Calculations on InGaAs<sub>2</sub> [P3m1] with PBE+D4 (remark: doubtful: it includes the strain energy of another functional's geometry) yield a mixing energy relative to InAs and GaAs in the P63mc structure of 32.83 meV atom⁻¹. Calculations on In<sub>3</sub>GaAs<sub>4</sub> [P3m1] with PBE (remark: doubtful: the cell and its end members may not have kept one structure) yield a mixing energy relative to InAs and GaAs in the P63mc structure of 20.98 meV atom⁻¹.